Compound; Space group; Theory; Elastic stiffness coefficient c44 [GPa]; ν_VRH
trigonal ordered ZrSe0.5Te1.5; P3m1; PBE+D3(BJ); 6.37; 0.323